Calculated properties

* monoclinic HfO2 (P21/c), interstitial W, charge +3, spin 1/2, about C1 symmetry, nucleus: W with 7 O at 2.03 to 2.28 Å and 1 Hf at 2.52 Å, part of the defect and with the most spin: r2SCAN on HSE06 geometries atomic spin population (Voronoi partitioning) 0.600 electrons